elementary step CH$_2$CH(CH$_2$)O* + * → CH$_2$CH(CH)O* + H* on Mo(321) by harmonic transition-state theory on RPBE//rev-vdW-DF2 => log₁₀ of the forward rate constant k$_f$ (s⁻¹) at 200 °C 1.7, log₁₀ of the forward rate constant k$_f$ (s⁻¹) at 300 °C 3.6, log₁₀ of the forward rate constant k$_f$ (s⁻¹) at 400 °C 5.0, lg(k$_{rev}$/s⁻¹) at 300 °C, site-normalised, unit coverages 3.9
the reaction Al(C2H5)3Br* → Al(C2H5)3* + Br* on Al-terminated Al3Ti(110) by harmonic transition-state theory on optB88-vdW//rev-vdW-DF2 (remark: the same calculation in rev-vdW-DF2 missed its lab check on barriers; a reactant or product has no intact minimum) => log₁₀ of the forward rate constant k$_f$ (s⁻¹) at 200 °C 9.3, log₁₀ of the forward rate constant k$_f$ (s⁻¹) at 300 °C 10.0, log₁₀ of the forward rate constant k$_f$ (s⁻¹) at 400 °C 10.5
the reaction cyclo[CH(O)CH2CH2CHCHCH]* + O* → cyclo[CCHCH(O)CH2CH2CH]* + OH* on Ru(0001) by harmonic transition-state theory on r2SCAN+rVV10//rev-vdW-DF2 (remark: the same calculation in rev-vdW-DF2 missed its lab check on barriers) => log10 of the forward rate constant in site⁻¹ s⁻¹ at 200 °C and unit coverages -4.3, log10 of the forward rate constant in site⁻¹ s⁻¹ at 300 °C and unit coverages -1.2, log10 of the forward rate constant in site⁻¹ s⁻¹ at 400 °C and unit coverages 1.0, lg(k$_{rev}$/s⁻¹) at 300 °C, site-normalised, unit coverages 5.4
SiH$_2$F$_2$* → SiH$_2$F* + F* on the Si-terminated NiSi$_2$(111) surface by harmonic transition-state theory on RPBE//rev-vdW-DF2 => log₁₀ of the forward rate constant k$_f$ (s⁻¹) at 200 °C -0.8, log₁₀ of the forward rate constant k$_f$ (s⁻¹) at 300 °C 1.3, log₁₀ of the forward rate constant k$_f$ (s⁻¹) at 400 °C 2.8, lg(k$_{rev}$/s⁻¹) at 300 °C, site-normalised, unit coverages -2.0, log10 of the reaction probability per incident gas molecule at 300 °C -14.8
AlH(CH$_3$)$_2$(ads) → AlH(CH$_3$)(ads) + CH$_3$(ads) on RuAl(100) with Al termination by harmonic transition-state theory on RPBE//rev-vdW-DF2 (remark: the saddle has no imaginary mode on a rigid slab) => log₁₀ of the forward rate constant k$_f$ (s⁻¹) at 200 °C 5.3, log₁₀ of the forward rate constant k$_f$ (s⁻¹) at 300 °C 6.5, log₁₀ of the forward rate constant k$_f$ (s⁻¹) at 400 °C 7.4, lg(k$_{rev}$/s⁻¹) at 300 °C, site-normalised, unit coverages 8.2, log10 of the reaction probability per incident gas molecule at 300 °C -1.5
the reaction CN* → C* + N* on Ni-terminated δ-Ni2Si(100) (axes b < a < c) by harmonic transition-state theory on optB88-vdW//rev-vdW-DF2 (remark: the same calculation in rev-vdW-DF2 missed its lab check on barriers; the surface itself rearranges; a much lower path may exist) => log₁₀ of the forward rate constant k$_f$ (s⁻¹) at 200 °C -17.2, log₁₀ of the forward rate constant k$_f$ (s⁻¹) at 300 °C -12.0, log₁₀ of the forward rate constant k$_f$ (s⁻¹) at 400 °C -8.4, lg(k$_{rev}$/s⁻¹) at 300 °C, site-normalised, unit coverages 2.3
the reaction Al(CH3)F2* → Al(CH3)F* + F* on Al-terminated γ-TiAl(110) by harmonic transition-state theory on RPBE//rev-vdW-DF2 => log₁₀ of the forward rate constant k$_f$ (s⁻¹) at 200 °C 7.1, log₁₀ of the forward rate constant k$_f$ (s⁻¹) at 300 °C 8.2, log₁₀ of the forward rate constant k$_f$ (s⁻¹) at 400 °C 8.9, lg(k$_{rev}$/s⁻¹) at 300 °C, site-normalised, unit coverages 11.6, log10 of the reaction probability per incident gas molecule at 300 °C 0.0
elementary step NH$_3$* + I* → NH$_2$* + HI* on Al/Sc-terminated Al$_3$Sc(111) by harmonic transition-state theory on rev-vdW-DF2 (remark: this method missed its lab check on barriers) => log10 of the forward rate constant in site⁻¹ s⁻¹ at 200 °C and unit coverages -3.7, log10 of the forward rate constant in site⁻¹ s⁻¹ at 300 °C and unit coverages -1.0, log10 of the forward rate constant in site⁻¹ s⁻¹ at 400 °C and unit coverages 0.9, lg(k$_{rev}$/s⁻¹) at 300 °C, site-normalised, unit coverages 10.4
W–O bond scission of WO* to W* + O* over W(110) by harmonic transition-state theory on rev-vdW-DF2 (remark: this method missed its lab check on barriers) => log₁₀ of the forward rate constant k$_f$ (s⁻¹) at 200 °C 4.3, log₁₀ of the forward rate constant k$_f$ (s⁻¹) at 300 °C 5.7, log₁₀ of the forward rate constant k$_f$ (s⁻¹) at 400 °C 6.7, lg(k$_{rev}$/s⁻¹) at 300 °C, site-normalised, unit coverages 0.8
the reaction BCl3* → BCl2* + Cl* on Cu(111) by harmonic transition-state theory on r2SCAN+rVV10//rev-vdW-DF2 (remark: the same calculation in rev-vdW-DF2 missed its lab check on barriers) => log₁₀ of the forward rate constant k$_f$ (s⁻¹) at 200 °C 11.2, log₁₀ of the forward rate constant k$_f$ (s⁻¹) at 300 °C 11.5, log₁₀ of the forward rate constant k$_f$ (s⁻¹) at 400 °C 11.8, lg(k$_{rev}$/s⁻¹) at 300 °C, site-normalised, unit coverages 7.7, log10 of the reaction probability per incident gas molecule at 300 °C 0.0
CH$_3$C(ads) → CH$_3$(ads) + C(ads) on θ-CuAl$_2$(001) with Al termination by harmonic transition-state theory on RPBE//rev-vdW-DF2 => log₁₀ of the forward rate constant k$_f$ (s⁻¹) at 200 °C -8.2, log₁₀ of the forward rate constant k$_f$ (s⁻¹) at 300 °C -4.4, log₁₀ of the forward rate constant k$_f$ (s⁻¹) at 400 °C -1.7, lg(k$_{rev}$/s⁻¹) at 300 °C, site-normalised, unit coverages -1.2
CH$_2$NH* dissociation to CH$_2$N* and H* on Mo/Si-terminated t-MoSi$_2$(110) by harmonic transition-state theory on optB88-vdW//rev-vdW-DF2 (remark: the same calculation in rev-vdW-DF2 missed its lab check on barriers) => log₁₀ of the forward rate constant k$_f$ (s⁻¹) at 200 °C -0.2, log₁₀ of the forward rate constant k$_f$ (s⁻¹) at 300 °C 2.3, log₁₀ of the forward rate constant k$_f$ (s⁻¹) at 400 °C 4.0, lg(k$_{rev}$/s⁻¹) at 300 °C, site-normalised, unit coverages -0.4, log10 of the reaction probability per incident gas molecule at 300 °C 0.0
reaction SiCl3N(CH3)2* → N(CH3)2* + SiCl3* on Si/Ti-terminated C54-TiSi2(131) (axes a < b < c) by harmonic transition-state theory on RPBE//rev-vdW-DF2 (remark: only an estimate, as no saddle converged; further bonds break past the saddle; the reactant is unbound in this method, so this means little) => log₁₀ of the forward rate constant k$_f$ (s⁻¹) at 200 °C 4.7, log₁₀ of the forward rate constant k$_f$ (s⁻¹) at 300 °C 6.2, log₁₀ of the forward rate constant k$_f$ (s⁻¹) at 400 °C 7.3
reaction Rh(EtCp)(chd)* → Rh(chd)* + (EtCp)* on Rh(111), chd: 1,3-cyclohexadiene by harmonic transition-state theory on r2SCAN+rVV10//rev-vdW-DF2 (remark: the same calculation in rev-vdW-DF2 missed its lab check on barriers; the path may rise further; only an estimate, as no saddle converged; the slab's lower magnetic state isn't used) => log₁₀ of the forward rate constant k$_f$ (s⁻¹) at 200 °C 9.2, log₁₀ of the forward rate constant k$_f$ (s⁻¹) at 300 °C 9.8, log₁₀ of the forward rate constant k$_f$ (s⁻¹) at 400 °C 10.2, lg(k$_{rev}$/s⁻¹) at 300 °C, site-normalised, unit coverages -9.6, log10 of the reaction probability per incident gas molecule at 300 °C 0.0
cyclo[C(CCH)CCHCHCH]* + O* → cyclo[C(CCH)CCCHCH]* + OH* on Ir(211) by harmonic transition-state theory on r2SCAN+rVV10//rev-vdW-DF2 (remark: the same calculation in rev-vdW-DF2 missed its lab check on barriers; the barrier may be too low, as DFT didn't follow the whole path) => log10 of the forward rate constant in site⁻¹ s⁻¹ at 200 °C and unit coverages -6.4, log10 of the forward rate constant in site⁻¹ s⁻¹ at 300 °C and unit coverages -3.1, log10 of the forward rate constant in site⁻¹ s⁻¹ at 400 °C and unit coverages -0.7, lg(k$_{rev}$/s⁻¹) at 300 °C, site-normalised, unit coverages 3.9
Co(CH$_2$CHCH)* dissociation to Co* + CH$_2$CHCH* over Si-terminated CoSi$_2$(111) by harmonic transition-state theory on optB88-vdW//rev-vdW-DF2 (remark: the same calculation in rev-vdW-DF2 missed its lab check on barriers; the barrier may be too low, as DFT didn't follow the whole path) => log₁₀ of the forward rate constant k$_f$ (s⁻¹) at 200 °C 6.2, log₁₀ of the forward rate constant k$_f$ (s⁻¹) at 300 °C 7.4, log₁₀ of the forward rate constant k$_f$ (s⁻¹) at 400 °C 8.3, lg(k$_{rev}$/s⁻¹) at 300 °C, site-normalised, unit coverages 8.3
the reaction SiI2* → SiI* + I* on Si-terminated TiSi(210) (axes b < c < a) by harmonic transition-state theory on rev-vdW-DF2 (remark: this method missed its lab check on barriers; a bond is so stretched that an adsorbate may be little more than its pieces) => log₁₀ of the forward rate constant k$_f$ (s⁻¹) at 200 °C 11.2, log₁₀ of the forward rate constant k$_f$ (s⁻¹) at 300 °C 11.4, log₁₀ of the forward rate constant k$_f$ (s⁻¹) at 400 °C 11.6
reaction SiCl2I* → SiCl2* + I* on Si-terminated ZrSi2(021) (axes c < a < b) by harmonic transition-state theory on r2SCAN+rVV10//rev-vdW-DF2 (remark: the same calculation in rev-vdW-DF2 missed its lab check on barriers) => log₁₀ of the forward rate constant k$_f$ (s⁻¹) at 200 °C 10.9, log₁₀ of the forward rate constant k$_f$ (s⁻¹) at 300 °C 11.2, log₁₀ of the forward rate constant k$_f$ (s⁻¹) at 400 °C 11.4, lg(k$_{rev}$/s⁻¹) at 300 °C, site-normalised, unit coverages 2.3
the reaction Rh(C2H5)F2* → RhF2* + C2H5* on Al/Rh-terminated RhAl(110) by harmonic transition-state theory on rev-vdW-DF2 (remark: this method missed its lab check on barriers) => log₁₀ of the forward rate constant k$_f$ (s⁻¹) at 200 °C 0.8, log₁₀ of the forward rate constant k$_f$ (s⁻¹) at 300 °C 2.8, log₁₀ of the forward rate constant k$_f$ (s⁻¹) at 400 °C 4.2, lg(k$_{rev}$/s⁻¹) at 300 °C, site-normalised, unit coverages 6.3
CCHCHCO* dissociation into CHCHC* and CO* on Ni(111) by harmonic transition-state theory on rev-vdW-DF2 (remark: this method missed its lab check on barriers) => log₁₀ of the forward rate constant k$_f$ (s⁻¹) at 200 °C 8.0, log₁₀ of the forward rate constant k$_f$ (s⁻¹) at 300 °C 8.9, log₁₀ of the forward rate constant k$_f$ (s⁻¹) at 400 °C 9.5, lg(k$_{rev}$/s⁻¹) at 300 °C, site-normalised, unit coverages 2.3
the reaction SiHI* → SiH* + I* on Si-terminated TaSi2(10-12) by harmonic transition-state theory on RPBE//rev-vdW-DF2 => log₁₀ of the forward rate constant k$_f$ (s⁻¹) at 200 °C 6.6, log₁₀ of the forward rate constant k$_f$ (s⁻¹) at 300 °C 7.7, log₁₀ of the forward rate constant k$_f$ (s⁻¹) at 400 °C 8.4
chlorine transfer from adsorbed Ta(CH$_3$)$_2$Cl$_2$ to the N-terminated ε-TaN(10$\bar{1}$1) surface to form adsorbed Ta(CH$_3$)$_2$Cl by harmonic transition-state theory on rev-vdW-DF2 (remark: this method missed its lab check on barriers) => log₁₀ of the forward rate constant k$_f$ (s⁻¹) at 200 °C 12.5, log₁₀ of the forward rate constant k$_f$ (s⁻¹) at 300 °C 12.7, log₁₀ of the forward rate constant k$_f$ (s⁻¹) at 400 °C 12.9, lg(k$_{rev}$/s⁻¹) at 300 °C, site-normalised, unit coverages 5.1
the reaction MoO2NCl* + H* → MoO2N* + HCl* on Mo/N-terminated β-Mo2N(001) by harmonic transition-state theory on optB88-vdW//rev-vdW-DF2 (remark: the same calculation in rev-vdW-DF2 missed its lab check on barriers; the program warned about an electronic state; only an estimate, as no saddle converged) => log10 of the forward rate constant in site⁻¹ s⁻¹ at 200 °C and unit coverages -4.6, log10 of the forward rate constant in site⁻¹ s⁻¹ at 300 °C and unit coverages -1.1, log10 of the forward rate constant in site⁻¹ s⁻¹ at 400 °C and unit coverages 1.4, lg(k$_{rev}$/s⁻¹) at 300 °C, site-normalised, unit coverages 13.1
elementary step CH$_3$OH* + * → CH$_3$O* + H* on Co(0001) by harmonic transition-state theory on rev-vdW-DF2 (remark: this method missed its lab check on barriers) => log₁₀ of the forward rate constant k$_f$ (s⁻¹) at 200 °C 6.4, log₁₀ of the forward rate constant k$_f$ (s⁻¹) at 300 °C 7.6, log₁₀ of the forward rate constant k$_f$ (s⁻¹) at 400 °C 8.4, lg(k$_{rev}$/s⁻¹) at 300 °C, site-normalised, unit coverages 0.7, log10 of the reaction probability per incident gas molecule at 300 °C -3.7